* hexagonal La2O3 (P-3m1), N-for-O substitution next to a Si-for-La substitution, charge +3, spin 1/2, on the O site with 4 La at a mean 2.39 Å, about C1 symmetry, nucleus: La with 6 O at 2.30 to 2.71 Å and 1 N at 2.71 Å, 2.71 Å from the atom with the most spin: DD-PBE0 on HSE06 geometries (remark: the isotropic part lacks core polarization) isotropic ¹³⁹La hyperfine coupling a -9.12 MHz, axial ¹³⁹La hyperfine coupling b (A∥ = a + 2b) 2.81 MHz